compound  symmetry  case  method  result
hexagonal tripotassium antimonide  -  (0001) surface, 10.7-Å-thick slab  DFT-PBEsol  mean distance to the nearest neighbour 3.526 Å; distance between the film's outermost nuclei 8.842 Å; shortest distance between two atoms 3.477 Å
alpha-lithia  -  (111) surface, 21.4-Å-thick slab  HSE06@PBE  electron affinity 0.91 eV
Ge13Si  R3m  neutral Ge vacancy (site 4 of 13), 42-atom cell, Ge-rich  PET-OMat-S (machine-learned potential)  formation energy 2.44 eV
trigonal SnSi₅C₄Ge₂  P3m1  P dopant on a Ge site (3-fold site), 25% P substitution  DFT-PBEsol  lattice constant a 3.317 Å; lattice constant c 17.92 Å; mean distance from the doped site to its 3 nearest neighbours 2.210 Å; change in volume per atom 0.731 %